Simulation summary

We ran r²SCAN on BaTeO4 in P21/c and found that its bulk modulus B_0 is 56 GPa. When the (3 0 1) surface of Pd4Ag5 in I4/mmm is calculated with RPBE, the RPBE ΔE_ads(*O) is 1.644 eV, the OOH adsorption energy using the revised PBE functional of Hammer, Hansen and Nørskov is 4.08 eV and the RPBE adsorption energy of O relative to that of OOH is -2.43 eV. We ran r²SCAN on the (111) surface of Sc3TiO6 in Ia-3 (remark: on (111), next to Sc and Ti) and found that its energy of the H2 dissociation transition state with the r2SCAN functional is -0.02 eV and its r²SCAN co-adsorption energy of adjacent H2 fragments is -0.92 eV. We ran r²SCAN on a dilute W solute in Sc2C in P-3m1 and found that its Sc-site substitutional solution enthalpy of W is 0.72 eV, its solution energy of W on the Sc site at saturation is 0.74 eV, its misfit volume of substitutional tungsten on the scandium sublattice is -10.6 Å^3 and its binding energy E_bind of the W–vacancy pair (W on the Sc sublattice) is -0.78 eV. When the (1 1 2) surface of BaPd2PbAs in I4/mmm is calculated with r²SCAN, the γ_surf is 0.66 J/m². When CrGeO4 in I41md is calculated with r²SCAN, the largest local moment is 1.78 μB, the J_s is 0.41 T and the energy gain of the FM state over the most stable alternative spin configuration is 30 meV per magnetic atom. We ran r2SCAN+rVV10 on Ba4Hf3O10 in I4/mmm and found that its mass per unit volume is 7.94 g/cc, its decomposition energy ΔE_d (compound minus competing phases) is 0 meV per atom and its cohesive energy (E_coh) is 7.01 eV/atom. We ran r²SCAN on ordered In0.25Al0.75Te in P63mc and found that its net magnetic moment μ is 0.00 Bohr magnetons per atom. When Fe on Si's site in SiB3 in Imma is calculated with the study of a defect (r2SCAN, against HSE06's band edges), the energy of formation of the defect with the Fermi energy at the gap centre, in the growth limit that favours it is 2.64 eV. When a B interstitial (B_i) in L12 ScAl3 in Pm-3m is calculated with r²SCAN, the B binding energy (one added atom) is -1.59 eV, the excess volume of the cell with one added B atom over the pristine cell is 12.6 Å^3 and the ΔM_tot of the cell on adding one B atom is 0.00 μB. When Cu16InAl15Se24S8 in P1 is calculated with HSEsol, the atomic volume is 20.6 Å³ per atom. When the (20-21) surface of YCo3Ga2 in P6/mmm is calculated with r²SCAN, the γ_surf is 1.67 J/m².